Calculated properties

monoclinic CaBe(CO$_{3}$)$_{2}$ (Pc, no. 7), (110) facet; r2SCAN; surface energy 0.57 J/m²
monoclinic VCrMn$_{4}$Co$_{6}$B$_{6}$ (Pm, no. 6), (201) facet; r2SCAN; surface energy 2.81 J/m²
trigonal RbKBa$_{5}$MgFe$_{4}$W$_{2}$O$_{19}$ (P3m1, no. 156), (11-20) facet; r2SCAN; surface energy 0.94 J/m²
tetragonal CrNb$_{5}$O$_{6}$ (P4/mmm, no. 123), (001) facet; r2SCAN; surface energy 1.81 J/m²
orthorhombic Zr$_{3}$O (Cmc2$_{1}$, no. 36), (132) facet; PBEsol; surface energy 1.99 J/m²
tetragonal Ba$_{2}$Zn$_{4}$Mn$_{2}$As$_{2}$Te$_{5}$ (I-4m2, no. 119), (105) facet; r2SCAN+rVV10; surface energy 0.66 J/m²
triclinic Mn$_{2}$Fe$_{5}$ (P-1, no. 2), (1-22) facet; r2SCAN; surface energy 2.22 J/m²
trigonal HgPd$_{3}$Te$_{4}$ (P-3m1, no. 164), (0001) facet; r2SCAN+rVV10; surface energy 0.35 J/m²
tetragonal Y$_{2}$HgS$_{4}$ (I-4m2, no. 119), (001) facet; r2SCAN+rVV10; surface energy 0.75 J/m²
hexagonal BiHg$_{3}$SeS$_{3}$Br (P6$_{3}$mc, no. 186), (0001) facet; r2SCAN+rVV10; surface energy 0.23 J/m²
hexagonal palladium(II) disulfate (P6$_{3}$/m, no. 176), (21-30) facet; r2SCAN+rVV10; surface energy 0.05 J/m²
hexagonal CsMgCl3 (P63/mmc), (11-20) surface; r2SCAN; surface energy 0.19 J/m²
GdTi4Fe5 (P4/m), (211) surface; r2SCAN; surface energy 1.70 J/m²
magnesium aluminate spinel (Fd-3m, no. 227), (311) facet; r2SCAN (remark: may be polar); surface energy 2.04 J/m² [experiment: MgAl2O4 (spinel, Fd-3m): mean surface energy 1.8 J/m² (surface enthalpy, derived indirectly, oxide melt solution calorimetry)]
hexagonal barium hexagallate (P6$_{3}$mc, no. 186), (10-10) facet; r2SCAN; surface energy 1.67 J/m²
half-Heusler MnNiSb, (311) facet; r2SCAN; surface energy 1.50 J/m²
monoclinic MoMn$_{4}$C$_{2}$ (P2$_{1}$, no. 4), (210) facet; r2SCAN; surface energy 2.00 J/m²
orthorhombic dicalcium silicate (Pbam, no. 55), (001) facet; r2SCAN (remark: perhaps lowered by a distortion); surface energy 0.33 J/m²
rhombohedral Co$_{4}$GaGe$_{3}$ (R3, no. 146), (2-1-13) facet; r2SCAN; surface energy 1.45 J/m²
orthorhombic WCoB (Pnma, no. 62), (101) facet, treated as non-magnetic; r2SCAN; surface energy 3.98 J/m²
orthorhombic TiV$_{2}$O$_{4}$ (Imma, no. 74), (011) facet; r2SCAN+U; surface energy 1.58 J/m²
orthorhombic lanthanum yttrium oxide (Ibca, no. 73), (111) facet; r2SCAN; surface energy 0.84 J/m²
tetragonal LuTaOs$_{4}$Sn$_{2}$ (P4/mmm, no. 123), (113) facet; r2SCAN; surface energy 2.30 J/m²
orthorhombic LaMnThOsO$_{7}$ (Imm2, no. 44), (110) facet; r2SCAN+U (remark: may be polar); surface energy 1.00 J/m²
rhombohedral Mn$_{3}$Pd (R-3m, no. 166), (10-11) facet; r2SCAN; surface energy 1.60 J/m²
cubic Fe$_{2}$TiAl (Fm-3m, no. 225), (111) facet; r2SCAN; surface energy 2.23 J/m²
rhombohedral Cr$_{3}$TeSe$_{2}$ (R-3m, no. 166), (01-12) facet; r2SCAN+rVV10; surface energy 0.69 J/m²
YFe2Ge2 (I4/mmm), (001) surface; PBEsol; surface energy 1.65 J/m²
tetragonal Ca$_{4}$MgPdSi$_{2}$ (I4/mcm, no. 140), (411) facet; PBEsol; surface energy 0.92 J/m²
Cs8MoAs14O4 (C2), (10-3) surface; r2SCAN+rVV10; surface energy 0.16 J/m²
trigonal MnAs$_{2}$O$_{6}$ (P-31m, no. 162), (0001) facet; r2SCAN; surface energy 0.93 J/m²
monoclinic C$_{2}$SO$_{4}$F$_{4}$ (P2$_{1}$/c, no. 14), (10-2) facet; r2SCAN+rVV10; surface energy 0.12 J/m²